DFT results

| compound | case | theory | remark | result |
|---|---|---|---|---|
| amorphous mixed oxide of indium, gallium and zinc in the atomic proportions 1:3:6 | H atom (neighbours Zn at 1.78 Å (which has 3 O), In at 1.86 Å (4 O); nearest O at 2.70 and 2.70 Å) at an O vacancy holding one H (charge 0; as H on metal; the missing O was bonded to 1 In, 1 Ga and 1 Zn; nearest metals Ga at 2.1 Å, Zn at 2.2 Å, In at 2.2 Å, Zn at 3.3 Å and Zn at 3.5 Å) | r2SCAN | not checked against measurements; a learned potential made the glass; it may ionize in a larger cell; this form is never the stable one in HSE06 | A_iso(¹H) 29.7 MHz; smallest-magnitude principal value of the ¹H hyperfine tensor 23.8 MHz; intermediate-magnitude principal value of the ¹H hyperfine tensor 24.4 MHz; largest-magnitude principal value of the ¹H hyperfine tensor 41.0 MHz |
| amorphous mixed oxide of indium, gallium and zinc in the atomic proportions 1:1:4 | H atom (neighbours Ga at 1.68 Å (which has 4 O), Zn at 1.71 Å (4 O), Zn at 2.20 Å (4 O); nearest O at 2.38 and 2.41 Å) at an O vacancy holding one H (charge 0; as H on metal; the missing O was bonded to 2 Ga and 2 Zn; nearest metals Ga at 1.8 Å, Zn at 1.8 Å, Zn at 2.5 Å, Ga at 2.6 Å and Zn at 3.3 Å) | r2SCAN | not checked against measurements; a learned potential made the glass; it may ionize in a larger cell; this form is never the stable one in HSE06 | A_iso(¹H) 10 MHz; smallest-magnitude principal value of the ¹H hyperfine tensor 8.8 MHz; intermediate-magnitude principal value of the ¹H hyperfine tensor 9.3 MHz; largest-magnitude principal value of the ¹H hyperfine tensor 11.8 MHz |
| amorphous Ga-Zn oxide (Ga:Zn = 5:1) | H atom (neighbours Zn at 1.73 Å (which has 3 O), Ga at 1.81 Å (3 O); nearest O at 2.55 and 2.77 Å) at an O vacancy holding one H (charge 0; as H on metal; the missing O was bonded to 2 Ga and 1 Zn; nearest metals Ga at 1.6 Å, Ga at 1.9 Å, Zn at 2.3 Å, Ga at 3.0 Å and Ga at 3.3 Å) | LAK on r2SCAN geometries | not checked against measurements; a learned potential made the glass; this form is never the stable one in HSE06 | A_iso(¹H) 255 MHz; smallest-magnitude principal value of the ¹H hyperfine tensor 249 MHz; intermediate-magnitude principal value of the ¹H hyperfine tensor 250 MHz; largest-magnitude principal value of the ¹H hyperfine tensor 265 MHz |
| amorphous mixed oxide of indium, gallium and zinc in the atomic proportions 1:2:1 | H atom (neighbours Zn at 1.68 Å (which has 4 O), In at 2.02 Å (4 O); nearest O at 2.69 and 2.78 Å) at an O vacancy holding one H (charge 0; as H on metal; the missing O was bonded to 1 In, 1 Ga and 1 Zn; nearest metals Ga at 1.8 Å, Zn at 2.2 Å, In at 2.5 Å, Zn at 3.2 Å and Ga at 3.2 Å) | r2SCAN | not checked against measurements; a learned potential made the glass; this form is never the stable one in HSE06 | A_iso(¹H) 45.3 MHz; smallest-magnitude principal value of the ¹H hyperfine tensor 40.3 MHz; intermediate-magnitude principal value of the ¹H hyperfine tensor 41.0 MHz; largest-magnitude principal value of the ¹H hyperfine tensor 54.5 MHz |
| amorphous ternary oxide containing indium and zinc in a mole ratio of 1 to 5 | H atom (neighbours In at 1.81 Å (which has 4 O), In at 1.92 Å (5 O); nearest O at 2.75 and 2.85 Å) at an O vacancy holding one H (charge 0; as H on metal; the missing O was bonded to 3 In; nearest metals In at 2.1 Å, In at 2.2 Å, In at 2.8 Å, In at 3.5 Å and Zn at 3.6 Å) | HSE06 on r2SCAN geometries | not checked against measurements; a learned potential made the glass; it may ionize in a larger cell; this form is never the stable one in HSE06 | A_iso(¹H) 35.1 MHz; smallest-magnitude principal value of the ¹H hyperfine tensor 31.8 MHz; intermediate-magnitude principal value of the ¹H hyperfine tensor 32.5 MHz; largest-magnitude principal value of the ¹H hyperfine tensor 40.9 MHz |
| amorphous mixed oxide of indium, gallium and zinc in the atomic proportions 2:1:3 | H atom (neighbours Zn at 1.65 Å (which has 3 O), Ga at 1.77 Å (4 O); nearest O at 2.52 and 2.54 Å) at an O vacancy with one H 3.5 Å away (charge 0; as H on metal; the missing O was bonded to 1 Ga and 3 Zn; the metals nearest to the vacant site are Zn at 1.6 Å, Zn at 2.0 Å, Zn at 2.0 Å, Zn at 2.2 Å and Zn at 3.2 Å) | HSE06 on r2SCAN geometries | not checked against measurements; a learned potential made the glass; this form is never the stable one in HSE06 | A_iso(¹H) 2.3 MHz; smallest-magnitude principal value of the ¹H hyperfine tensor 1.3 MHz; intermediate-magnitude principal value of the ¹H hyperfine tensor 1.4 MHz; largest-magnitude principal value of the ¹H hyperfine tensor 4.1 MHz |
| amorphous InGaZnO4 of low density (5.53 g/cm³) | H atom (neighbours In at 1.68 Å (which has 3 O); nearest O at 2.36 and 2.58 Å) at an O vacancy with one H 2.4 Å away (charge 0; as H on metal; the missing O was bonded to 2 In and 1 Zn; the metals nearest to the vacant site are In at 1.9 Å, In at 2.3 Å, Zn at 2.4 Å, In at 3.2 Å and Zn at 3.3 Å) | HSE06 on r2SCAN geometries | not checked against measurements; a learned potential made the glass; this form is never the stable one in HSE06 | A_iso(¹H) 62 MHz; smallest-magnitude principal value of the ¹H hyperfine tensor 60.6 MHz; intermediate-magnitude principal value of the ¹H hyperfine tensor 60.7 MHz; largest-magnitude principal value of the ¹H hyperfine tensor 64.9 MHz |
| amorphous mixed oxide of indium, gallium and zinc in the atomic proportions 1:1:2 | H atom (neighbours In at 1.80 Å (which has 5 O); nearest O at 2.41 and 2.67 Å) at an O vacancy with one H 4.0 Å away (charge 0; as H on metal; the missing O was bonded to 2 In and 2 Zn; the metals nearest to the vacant site are Ga at 1.8 Å, In at 2.0 Å, Zn at 2.1 Å, Zn at 2.8 Å and Zn at 3.3 Å) | r2SCAN | not checked against measurements; a learned potential made the glass; this form is never the stable one in HSE06 | A_iso(¹H) 15.9 MHz; smallest-magnitude principal value of the ¹H hyperfine tensor 14.6 MHz; intermediate-magnitude principal value of the ¹H hyperfine tensor 15.4 MHz; largest-magnitude principal value of the ¹H hyperfine tensor 17.6 MHz |
| amorphous mixed oxide of indium, gallium and zinc in the atomic proportions 1:3:2 | H that isn't a hydroxyl's at an O vacancy holding one H (charge 0; with one electron trapped on metals) | r2SCAN | not checked against measurements; a learned potential made the glass; such forms are almost never the stable ones; some sites may ionize in a larger cell; some sites have a separate and much higher structure than the next lower charge's | site-averaged isotropic hyperfine constant of ¹H (23 sites) 66 MHz; minimum isotropic ¹H hyperfine coupling constant over 23 sites 1.0 MHz; A_iso(¹H) (maximum of 23 sites) 234 MHz; SD (1σ) of ¹H a_iso over 23 sites 70 MHz; ⟨A_iso⟩ for ¹H over the 6 sites bonded to 2 Ga 44 MHz |
| amorphous ternary oxide containing indium and gallium in a mole ratio of 1 to 2 | H atom (neighbours Ga at 1.63 Å (which has 4 O), In at 2.03 Å (4 O); nearest O at 2.55 and 2.55 Å) at an O vacancy holding one H (charge 0; as H on metal; the missing O was bonded to 1 In and 2 Ga; nearest metals Ga at 1.8 Å, In at 2.2 Å, Ga at 2.3 Å, Ga at 3.3 Å and Ga at 3.7 Å) | r2SCAN | not checked against measurements; a learned potential made the glass; this form is never the stable one in HSE06 | A_iso(¹H) 20 MHz; smallest-magnitude principal value of the ¹H hyperfine tensor 17.5 MHz; intermediate-magnitude principal value of the ¹H hyperfine tensor 18.6 MHz; largest-magnitude principal value of the ¹H hyperfine tensor 24.0 MHz |
| amorphous ternary oxide containing gallium and zinc in a mole ratio of 1 to 5 | H atom (neighbours Zn at 1.68 Å (which has 3 O), Zn at 1.68 Å (3 O); nearest O at 2.83 and 2.91 Å) at an O vacancy holding one H (charge 0; as H on metal; the missing O was bonded to 4 Zn; nearest metals Zn at 2.0 Å, Zn at 2.0 Å, Zn at 2.1 Å, Zn at 2.3 Å and Zn at 3.5 Å) | LAK on r2SCAN geometries | not checked against measurements; a learned potential made the glass; it may ionize in a larger cell; this form is never the stable one in HSE06 | A_iso(¹H) 66.7 MHz; smallest-magnitude principal value of the ¹H hyperfine tensor 62.9 MHz; intermediate-magnitude principal value of the ¹H hyperfine tensor 63.5 MHz; largest-magnitude principal value of the ¹H hyperfine tensor 73.8 MHz |
| amorphous ternary oxide containing gallium and zinc in a mole ratio of 1 to 2 | H atom (neighbours Ga at 1.70 Å (which has 3 O), Zn at 1.74 Å (2 O); nearest O at 2.56 and 2.90 Å) at an O vacancy holding one H (charge 0; as H on metal; the missing O was bonded to 2 Ga and 1 Zn; nearest metals Zn at 1.6 Å, Ga at 1.9 Å, Ga at 2.1 Å, Zn at 3.1 Å and Zn at 3.5 Å) | LAK on r2SCAN geometries | not checked against measurements; a learned potential made the glass; this form is never the stable one in HSE06 | A_iso(¹H) 103 MHz; smallest-magnitude principal value of the ¹H hyperfine tensor 98.0 MHz; intermediate-magnitude principal value of the ¹H hyperfine tensor 100 MHz; largest-magnitude principal value of the ¹H hyperfine tensor 111 MHz |